Computed values

CH₃F(ads) on Rh(211)
functional: optB88-vdW//rev-vdW-DF2
remark: the same calculation in rev-vdW-DF2 missed its lab check on binding energies
harmonic free energy of adsorption at 10 Pa (200 °C): 0.61 eV
harmonic free energy of adsorption at 10 Pa (300 °C): 0.80 eV
harmonic free energy of adsorption at 10 Pa (400 °C): 0.99 eV

Si(111) with every top Si atom bearing a single H, etch step H2O2(g) → H2O (near the surface, with no covalent bond to it) + O (on its neighbour Si and the site's own Si), with the surface's Si-Si (the named bond) parted (the first reaction of H2O2 near the Si-Si back bond of (*Si)2SiF2; once the site has reacted with 1 HF), surface unit cell of 1.15 nm²
functional: rev-vdW-DF2//r²SCAN+rVV10
remark: r2SCAN+rVV10 missed its lab check on barriers; another bond may react more easily
activation barrier (from the adsorbed state): 0.27 eV
transition-state energy (relative to the separated reactants): -0.01 eV
reverse barrier: 4.96 eV
overall barrier (largest rise from any state to a later one): 0.27 eV

noncentrosymmetric orthorhombic Pca2₁ polymorph of HfO₂, (111) layer strained biaxially by +2%, no domain walls, long axis as 1 and polarization direction as 3, fluorite taken as the nonpolar reference
functional: LDA
remark: not checked against measurements
piezoelectric constant e33: -1.36 C/m²
piezoelectric constant e31: -1.86 C/m²
piezoelectric constant e32: -1.46 C/m²
piezoelectric constant e15: -0.30 C/m²
piezoelectric constant e24: 0.73 C/m²

clean Ru(0001), reaction HfCl4 → HfCl3* + Cl* at a full inhibitor layer of 3-hexyne (bound by hexyne → C6H9* + ½ H2; 3.2 per nm²), 1.57 nm² surface unit cell
functional: r²SCAN+rVV10
remark: not checked against measurements
reaction energy (from the separated reactants to the adsorbed products): 0.19 eV

an antiparallel bilayer of HfSe2 in AbC AcB stacking, sites lettered from the bottom, anions in capitals
functional: HSE06 on r²SCAN+rVV10 geometries
remark: not checked against measurements
mean electrostatic potential at the upper layer's atoms minus the lower's: 42.7 mV

Hf(N(CH3)2)2(NH) adsorbed on Hf/N-terminated HfN(100)
functional: optB88-vdW//rev-vdW-DF2
remark: the same calculation in rev-vdW-DF2 missed its lab check; the program warned about an electronic state
formation energy (against Hf(s), CH4(g), NH3(g) and H2(g)): -0.86 eV

low quartz (silica), hydrogen interstitial defect, charge state -1, C1 symmetry
functional: HSE06 at r²SCAN's lattice
bond length H-Si (at the defect): 1.511 Å

EtOH adsorbed on Mo(110), with half a layer of O in threefold hollows (2×1), molecularly adsorbed at 0.89 per nm²
functional: r²SCAN+rVV10
deformation energy of the surface: 0.10 eV
deformation energy of the adsorbate: 0.06 eV
interaction energy of the deformed adsorbate and surface: -1.28 eV
nonlocal dispersion term of the adsorption energy: -0.33 eV

amorphous indium-gallium oxide (3:1 In:Ga), H atom (of a hydroxyl; nearest O at 0.994 and 1.68 Å; its O has In at 2.18 Å (which has 6 O), In at 2.23 Å (6 O), In at 2.30 Å (5 O)) at interstitial H (charge -1; as a hydroxyl; nearest metals In at 2.7 Å, In at 2.7 Å, In at 2.7 Å, In at 2.8 Å and In at 2.9 Å)
functional: r2SCAN
remark: such values missed their lab check, which had only other elements; a learned potential made the glass; it may ionize in a larger cell; metals trap two of the electrons, and in HSE06 such forms are almost never as stable as charge +1
quadrupole coupling C_Q of ²H: 0.204 MHz
field-gradient asymmetry η: 0.04

pair of neutral Al and Pt atoms in vacuum, energies in the center-of-mass system, collision at zero impact parameter, lowest state found
functional: scalar-relativistic r²SCAN
remark: not checked against measurements
distance of closest approach (at 300 eV): 0.796 Å
distance of closest approach (at 1000 eV): 0.564 Å
distance of closest approach (at 3000 eV): 0.3928 Å

4H-silicon carbide in P6₃mc, silicon on the carbon site paired with a vanadium atom occupying a silicon lattice site, 4H polytype, charge +2, Cs symmetry, local vibrational mode: the 2nd highest of 5, mostly of atoms other than the defect's Si, in a phonon gap
functional: RPBE at r²SCAN's lattice
remark: its lab check passed, but had no case like this
harmonic wavenumber: 696 cm-1

gaseous SiN, name: silicon mononitride
functional: PBE0-D3(BJ)//ωB97X-D3(BJ)
remark: this method's mean absolute error is over its lab check's limit
adiabatic electron affinity: 2.76 eV

melt-quenched amorphous InGaZnO₄ (quench rate 3 K/ps), O atom (neighbours Ga at 1.88 Å (which has 4 O), Ga at 2.00 Å (3 O), Zn at 2.08 Å (4 O), Zn at 2.30 Å (4 O); 2.47 Å from the defect) at an O vacancy (charge 0; the missing O was bonded to 2 Ga and 2 Zn; nearest metals Ga at 1.5 Å, Zn at 1.8 Å, Zn at 1.9 Å, Ga at 2.4 Å and Zn at 3.5 Å)
functional: HSE06 on r²SCAN geometries
remark: such values missed their lab check; a learned potential made the glass; the sign means little, as η is near 1
quadrupole coupling C_Q of ¹⁷O: 1.98 MHz
field-gradient asymmetry η: 0.97

amorphous Al2O3 with 7.2 OH per nm², reaction W(CO)6 → W(CO)5* + CO, 1.11 nm² cell, gas at 10 Pa
functional: transition-state theory on rev-vdW-DF2//r²SCAN+rVV10
remark: this method missed its lab check on sticking probabilities; includes a surface proton's move; one patch of a glass that a learned potential made; other bonds change too; the slab has a lower form
log10 of the net rate per site in s⁻¹, ignoring competing reactions (150 °C): -9.6
log10 of the net rate per site in s⁻¹, ignoring competing reactions (250 °C): -7.9
log10 of the net rate per site in s⁻¹, ignoring competing reactions (350 °C): -6.7
log10 of the net rate per site in s⁻¹, ignoring competing reactions (450 °C): -5.8

Al(N(CH₃)₂)2Cl* → Al(N(CH₃)₂)2* + Cl* on the Al-terminated Al₃Ta(110) surface
functional: rev-vdW-DF2
remark: this method puts whole depositions too far uphill
reaction energy (each species adsorbed separately): 0.64 eV

clean W(110), reaction Hthd → C11H19O2* + H* (in which further bonds part too; Hthd = 2,2,6,6-tetramethyl-3,5-heptanedione (enol)), supercell area 1.48 nm², p_gas = 10 Pa
functional: transition-state theory on optB88-vdW//r²SCAN+rVV10
remark: r2SCAN+rVV10 missed its lab check on sticking probabilities; other bonds change too
log10 of the reverse rate constant in s⁻¹ (250 °C): 3.0

initially unpassivated iridium (100) surface with hydrogen adsorbed to an areal density of 6.8 atoms/nm², surface unit cell of 1.18 nm²
functional: r²SCAN+rVV10
mean Bader charge before the modification (surface Ir bonded to 1 H of the added atoms): -0.06 e
mean Bader charge after the modification (surface Ir bonded to 1 H of the added atoms): 0.03 e
mean length of the intact back bonds to Ir before the modification (surface Ir bonded to 1 H of the added atoms): 2.673 Å
mean length of the intact back bonds to Ir after the modification (surface Ir bonded to 1 H of the added atoms): 2.680 Å

Mg₄Rh₇P₆ in Im3̄m, crystal structure from r2SCAN
functional: PBEsol
mean Fermi velocity: 3.50 ×10⁵ m/s

gaseous SiHFBr2, name: dibromofluorosilane
functional: ωB97X-D3(BJ)
zero-point energy: 0.397 eV
lowest harmonic wavenumber: 120 cm-1
highest harmonic wavenumber: 2339 cm-1

an antiparallel bilayer of PtS2 on H-MoTe2 in AbA BaC stacking, sites lettered from the bottom, anions in capitals, strained to a common lattice
functional: rev-vdW-DF2
remark: not checked against measurements
electrostatic potential step (vacuum above minus below): -334.6 mV
interlayer shear mode of rigid layers: 16.8 cm-1
interlayer breathing mode of rigid layers: 28.9 cm-1

thermal atomic layer deposition of TiSi on the silicon-terminated TiSi(210) surface (lattice parameters b < c < a) using TiI₄ followed by SiH₂I₂, doses: 10 Pa for 2 s then 100 Pa for 10 s, with 5 s purges
functional: a mean-field microkinetic model on rev-vdW-DF2 (worse than guessing on published processes)
remark: this model missed its lab check; some by-products' volatility is assumed; no growth of TiSi; that may be false, as this functional puts deposition too far uphill
net Si growth per cycle (100 °C): 0.00 atoms/nm²
net Ti growth per cycle (100 °C): 0.00 atoms/nm²
net Si growth per cycle (200 °C): 0.00 atoms/nm²
net Ti growth per cycle (200 °C): 0.00 atoms/nm²
net Si growth per cycle (300 °C): 0.00 atoms/nm²
net Ti growth per cycle (300 °C): 0.00 atoms/nm²

AlCl3 adsorbed on zinc-blende ZnS(110), with one H2S for each top Zn, a third of them split into SH and H, coverage 0.82 per nm², intact
functional: RPBE-D3//r²SCAN+rVV10
remark: not checked against measurements; counts from the monomer, though the vapour can be largely dimers
adsorption energy (negative if bound): -1.43 eV

AlH(CH₃)₂Cl* decomposition to AlH(CH₃)Cl* + CH₃* on an Al-terminated γ-TiAl(110) slab
functional: harmonic transition-state theory on RPBE//rev-vdW-DF2
remark: a lower path, on which other bonds change too, may exist; further bonds break past the saddle
log10 of the backward rate constant in s⁻¹ (300 °C, per site at unit coverages): 6.3

V_Ru in a-Ru₃₇Ta₃₇N₂₆, averaged over sites
functional: PBEsol on r²SCAN geometries
remark: not checked against measurements; a learned potential made the glass; only 2 sites gave a value; sites were chosen for an easy hop of the host's atom
barrier for a neighbouring Ru atom to hop in: 1.40 eV

carbon in Fd3̄m, substitutional indium, 1 × 10^20 defects per cm^3, each with charge +1 and 2 unpaired electrons, no phonon scattering by free carriers
functional: HSE06 (partly with r²SCAN force constants) + T-matrix and Boltzmann transport
remark: the same calculation in r2SCAN missed its lab check on dopants that give free carriers; leaves out scattering by the defect's spin or reorientation; rough, as its spin state depends on the k-points
mean phonon-defect scattering rate from the mass change alone (4 THz): 5.2 ns⁻¹
mean phonon-defect scattering rate from the mass change alone (6 THz): 81 ns⁻¹
mean phonon-defect scattering rate from the mass change alone (8 THz): 940 ns⁻¹
mean phonon-defect scattering rate from the mass change alone (12 THz): 120 ns⁻¹
mean phonon-defect scattering rate from the mass change alone (16 THz): 62 ns⁻¹
mean phonon-defect scattering rate from the mass change alone (24 THz): 75 ns⁻¹

wurtzite Al₀.₇₅Sc₀.₂₅N alloyed with Ca and Si at 2.08% and 2.08% of the cation sites, respectively, σ = 0, single SQS configuration, Al₃₄Sc₁₂SiCaN₄₈
functional: PBEsol
remark: the same calculation in r2SCAN+rVV10 missed its lab check
electromechanical coupling kt²: 16.5 %

dissociation step SiHCH₃(a) → CH₃(a) + SiH(a) on the Si-terminated C49-TiSi₂(021) slab (bulk cell with a < c < b)
functional: optB88-vdW//rev-vdW-DF2
remark: the same calculation in rev-vdW-DF2 missed its lab check
activation barrier from the adsorbed reactant: 1.20 eV

reaction [Co(H₂O)₆]³⁺ + C₂H₇NO ⇌ [Co(C₂H₇NO)(H₂O)₄]³⁺ + 2 H₂O in aqueous solution, ligand, in any protonation state: ethanolamine
functional: r²SCAN-D4/SMD//B3LYP-D4 with 12 explicit outer waters
remark: the same calculation in ωB97M-V/SMD missed its lab check; the method's mean absolute error on like measurements is 1.9 log units
log10 of the binding constant at 25 °C: 11.7

anatase TiO₂:Si (3 Si_Ti per 8 f.u.), single quasirandom supercell with P2 symmetry at zero stress
functional: r²SCAN+rVV10
remark: not checked against measurements
effective coordination number of Ti: 5.9
largest displacement of Ti from its ideal site: 0.07 Å
largest displacement of O from its ideal site: 0.18 Å

an O vacancy near the interface of amorphous HfO2 on amorphous InGaZnO4, 2.0 Å into the amorphous InGaZnO4 from interface 2, total charge +1, reaction: H in the O vacancy → the vacancy + H on a nearby anion
functional: HISS + transition-state theory with a kT/h prefactor
remark: one path at one site in one model; the reactants have a lower arrangement; not checked against measurements
log10 of the zero-point-corrected forward rate per second (at 125 °C): -3.2
log10 of the zero-point-corrected forward rate per second (at 400 °C): 3.6

β-Si₃N₄(0001) (NH₂: 6.0 nm⁻², NH: 6.0 nm⁻²), band of the rock of NH2 bonded to Si (mixed with the rock of CH2 bonded to C and N; rock of CH3 bonded to C; the 3rd highest in wavenumber of 3 such; one mode per cell) at the reacting site after the step N-H* + Hf(NEtMe)4 → N-Hf(NEtMe)3* + HNEtMe, 1.5 nm² supercell
functional: r²SCAN+rVV10
remark: not checked against measurements; the product may have lower forms
infrared intensity (per cell, field normal to the surface): 8.4 km/mol

amorphous indium-zinc oxide (1:2 In:Zn), Zn atom (bonded to 4 O; 3.98 Å from the defect) (the lower in coupling of 2 such) at interstitial H (charge +1; as a hydroxyl; nearest metals Zn at 2.3 Å, In at 2.6 Å, In at 2.8 Å, In at 2.9 Å and Zn at 3.2 Å)
functional: LAK on r²SCAN geometries
remark: such values missed their lab check; a learned potential made the glass; the sign means little, as η is near 1
quadrupole coupling C_Q of ⁶⁷Zn: 22.1 MHz